First-principles data

Ca2NiTaO6 (calcium nickel tantalum oxide) [No. 11]
functional: r²SCAN+U
Pugh's ratio B/G: 2.49
longitudinal wave speed cL: 6.39 km/s
transverse sound velocity: 3.27 km/s
mean sound velocity vm: 3.66 km/s
Debye temperature: 484 K
minimum lattice thermal conductivity κ_min: 1.4 W/mK

YRuAsO [No. 129]
functional: r2SCAN meta-GGA
remark: metallic, and in good metals electrons carry most of the heat
Pugh's ratio B/G: 2.22
longitudinal wave speed cL: 5.06 km/s
transverse sound velocity: 2.69 km/s
mean sound velocity vm: 3.00 km/s
Debye temperature: 352 K
minimum lattice thermal conductivity κ_min: 0.90 W/mK

ε-AuSn2
functional: r2SCAN meta-GGA
remark: metallic, and in good metals electrons carry most of the heat
Pugh's ratio B/G: 2.70
longitudinal wave speed cL: 3.19 km/s
transverse sound velocity: 1.59 km/s
mean sound velocity vm: 1.78 km/s
Debye temperature: 182 K
minimum lattice thermal conductivity κ_min: 0.42 W/mK

Y-Sc-Ni compound Y2ScNi2 [No. 12]
functional: r2SCAN meta-GGA
remark: metallic, and in good metals electrons carry most of the heat
Pugh's ratio B/G: 2.72
longitudinal wave speed cL: 4.44 km/s
transverse sound velocity: 2.20 km/s
mean sound velocity vm: 2.47 km/s
Debye temperature: 266 K
minimum lattice thermal conductivity κ_min: 0.64 W/mK